{"compound": "RbCaInCl4", "space_group": "I4mm", "method": "r2SCAN+rVV10", "energy above hull [meV/atom]": 71, "cohesive energy [eV/atom]": 3.67, "density [g/cm³]": 2.84}